With DFT (PBEsol), we obtain for the Ti-W-Ru compound TiW4Ru5 (space group P4/mmm, tetragonal) (+1.6% biaxial strain in the (001) plane) a volume per atom of 14.7 Å^3/atom. With DFT-LDA, we obtain for the Fe-Co-Pt compound FeCoPt (space group C2/m, monoclinic) a volume per atom of 12.1 Å^3/atom.